Computed values

## α-Al₂O₃, calcium on the aluminum site next to zirconium on the aluminum site, charge +1, spin 1/2, about C1 symmetry, nucleus: O with 3 Al at 1.86 to 1.93 Å, 1 O at 2.12 Å and 1 Ca at 2.13 Å, 2.12 Å from the atom with the most spin
DD-PBE0 on HSE06 geometries results
isotropic hyperfine parameter a for ¹⁷O: -76.6 MHz
¹⁷O anisotropic HFCC A_aniso (A∥ = A_iso + 2A_aniso): -73.1 MHz
¹⁷O quadrupolar coupling constant CQ: -6.82 MHz
net spin within the atom's Voronoi cell: 0.434 electrons

## rutile GeO2 in P42/mnm, Sc on Ge's site, charge 0, spin 1/2, about Cs symmetry, nucleus: O with 3 Ge at 1.89 to 1.91 Å, 2.61 Å from the atom with the most spin, mean of 2 alike
r2SCAN on HSE06 geometries results
remark: in a test radical the isotropic part was over 25% off the all-electron value
isotropic hyperfine parameter a for ¹⁷O: -5.79 MHz
¹⁷O anisotropic HFCC A_aniso (A∥ = A_iso + 2A_aniso): -7.76 MHz